First-principles data

oxygen vacancy near the a-Al2O3/a-InGaZnO4 interface, 1.4 Å into the amorphous Al2O3 from interface 2, total charge +2, reaction: H in the O vacancy + H on a nearby anion → the vacancy + H2 by r2SCAN meta-GGA (remark: one path at one site in one model; the start differs between HSE06 and r2SCAN; the end differs between HSE06 and r2SCAN; only H's modes are counted, with one too many at the saddle; not checked against measurements) -> ZPE correction to the forward barrier (H) -0.095 eV, ZPE(TS) − ZPE(initial state), D isotope -0.067 eV, zero-point shift of the backward barrier, protium 0.027 eV, zero-point energy correction to the reverse barrier for deuterium 0.019 eV, change in reaction energy due to zero-point energy, for hydrogen -0.122 eV, ZPE correction to the reaction energy (D) -0.086 eV